Computed values

SCAN gives rock-salt hafnium mononitride (remark: without LO-TO splitting) a top optical phonon of 489 cm-1.
LAK gives Ni1 Pt3 Si4 in Pm (remark: doubtful: it includes the strain energy of another functional's geometry) an energy of formation of -0.53 eV/atom.
PBEsol gives Cs4 Fe2 S5 in Cm (remark: not the ground state) an energy of formation of -0.72 eV/atom.
r²SCAN+rVV10 predicts that Au2 In1 Sn1 in P4/mmm (remark: doubtful: it includes the strain energy of another functional's geometry) has an energy of formation of -0.03 eV/atom.
PBEsol gives Au1 Nb3 in Pm-3n a density of states within about 0.2 eV of the Fermi level of 1.459 states/eV per atom.
PBE predicts that L12 PtNi3 in Pm-3m has a volume of 12.2 Å³/atom.
PBE predicts that Al1 B5 P6 in Cm (+0.8% uniaxial strain parallel to [100]) has a calculated smallest direct gap of 1.484 eV.
GFN1-xTB (tight binding) gives ordered Ge$_{0.75}$Si$_{0.25}$ in R3m a calculated band gap of 0.21 eV.